When WGeC$_2$ (R3m) is calculated with PBEsol, the mean atomic volume is 12.4 Å³ per atom.